Calculated properties

Compound & Space group & System & Method & Result \\
\hline
Rb3InSb2 & Ibam & - & r²SCAN & mean atomic volume 44.0 Å³ per atom \\
Ba$_{4}$O$_{6}$Sn & R$\bar{3}$c & - & r²SCAN & incompressibility 83 GPa \\
GeHg$_{2}$Se$_{4}$ & I$\bar{4}$ & gap: own, wavelength: 589, thickness: 500 & r²SCAN & computed energy of the absorption threshold above the fundamental gap 0.05 eV; computed Kane energy at the minimum direct band gap 5.04 eV; real part of the complex refractive index at 589 nm 3.31; birefringence (λ = 589 nm) 0.105 \\
Bi$_{2}$MgO$_{6}$Ti & R3 & - & r²SCAN & r2SCAN Boltzmann-transport lattice thermal conductivity κ$_{l}$ along the best-conducting direction at 300 K 2.50 W/m-K \\
CrB-type ScSi & Cmcm & - & r²SCAN & degree of current spin polarization (negative when minority-spin dominated) 0.00 %; lowest Drude plasma frequency in any crystal direction 2.37 eV; largest plasma energy ħω_p along any direction 5.92 eV; resistivity–mean free path product 14.9 10⁻¹⁶ Ω m²; ρλ along the best axis 7.0 10⁻¹⁶ Ω m²; ρλ along the worst axis 41.7 10⁻¹⁶ Ω m² \\
AcCsNb$_{2}$O$_{7}$ & P4/mmm & - & HSE06 & magnetic moment per atom 0.00 μ_B/atom \\
In$_{2}$Te$_{4}$Zn & I$\bar{4}$ & - & r2SCAN+rVV10 & r2SCAN Boltzmann-transport lattice thermal conductivity κ$_{l}$ along the best-conducting direction at 300 K 3.60 W/m-K; phonon thermal conductivity at 50 nm grain size normalized to the bulk value (r2SCAN with dispersion, 300 K) 46.4 % \\
HfO$_{4}$V & P2/c & - & r²SCAN & formation energy from the elements -3.19 eV atom⁻¹ \\
half-Heusler MgPdSb & - & - & linear response in r2SCAN & electron-phonon mass enhancement parameter λ 0.35 \\
CoSnTh & P$\bar{6}$2m & - & r²SCAN & incompressibility 117 GPa \\
Cu$_{6}$O$_{8}$Sn & Fm$\bar{3}$m & - & r2SCAN+U & G-modulus 42 GPa; tensile modulus 114 GPa \\
AgHfKTe$_{3}$ & P2$_{1}$/m & - & HSE06 & computed minimum direct band gap 0.79 eV \\
Pt3Pb2Te2 & Pmmn & - & r2SCAN+rVV10 & intraband plasma frequency for a-axis polarisation 3.53 eV; plasma frequency along the b axis 3.35 eV; plasma energy along the c direction 2.45 eV; largest plasma energy ħω_p along any direction 3.53 eV \\
AlNZr$_{2}$ MAX phase(10$\bar{1}$1) surface & - & - & r²SCAN & specific surface energy 1.74 J/m^2 \\
CdTe$_{3}$Zn$_{2}$ & Imm2 & temperature: 900, bands: hse06, carriers: holes, doping: 19 & strained cells' levels (r2SCAN, without spin-orbit coupling) & hole deformation potential 2.3 eV \\
Mg3Au2Zn & Cmmm & - & r2SCAN, for the best-conducting or the mean polarisation & lowest plasmon energy for the electric field along the most conductive direction or averaged over directions 8.93 eV \\
Ag$_{6}$Cl$_{12}$Mo & R$\bar{3}$ & - & r²SCAN & formation energy from the elements -0.75 eV atom⁻¹ \\
As$_{2}$CoLaNi(105) surface & I$\bar{4}$m2 & - & r²SCAN & specific surface energy 0.94 J/m^2 \\
S$_{4}$SiZn$_{2}$ & I$\bar{4}$2m & - & Boltzmann equation in r2SCAN & fractional contribution of intermode tunnelling to κ$_{ph}$ at T = 300 K from the phonon Boltzmann equation in r2SCAN 0.74 %; κ$_{L}$,max/κ$_{L}$,min at 300 K (r2SCAN, BTE) 1.38; smallest principal value of the lattice thermal conductivity tensor at 300 K from the Boltzmann transport equation with r²SCAN 11.87 W/m-K; mean phonon Γ/ω at 300 K (r2SCAN BTE) 1.56 %; average κ$_{L}$ (r2SCAN, 300 K) 13.4 W/m-K \\
BaCd4Ge2 & P42/mnm & - & isotropic Eliashberg theory in PBEsol & T$_{c}$ (isotropic Migdal–Eliashberg) 2.2 K \\
ordered Ga$_{0.5}$Al$_{0.5}$N & P3m1 & - & AMSET without the carriers' screening of phonons (r2SCAN's bands fitted to HSE06's, with spin-orbit coupling) & AMSET-calculated hole mobility μ$_{h}$ at 600 K 9 cm² V⁻¹ s⁻¹; AMSET power factor S²σ at optimal hole doping at 600 K 10.8 μW/(cm K²); Seebeck coefficient calculated with AMSET at 600 K and a hole concentration of 10¹⁹ cm⁻³ 475 μV K⁻¹; p-type zT_max at 600 K for an assumed κ$_{lat}$ 0.47; AMSET-calculated p-type mobility at 600 K along the axis with the second-highest mobility 11 cm² V⁻¹ s⁻¹; polar optical phonon scattering rate of holes in the pure crystal at 600 K 100.1 per ps \\
Cu2B2TeS3 & C2 & - & r²SCAN & computed electronic band gap 1.42 eV \\
O$_{3}$Sn$_{2}$ & R$\bar{3}$ & - & HSE06 & formation energy from the elements -1.47 eV atom⁻¹ \\
Au$_{3}$MnPd$_{4}$ & I4/mmm & - & r²SCAN & photon-energy span of the hyperbolic band 0.00 eV; chroma C* 1; color coordinate L* 81; a* value 1; colour coordinate b* 1; minimum plasma energy over polarizations 5.29 eV \\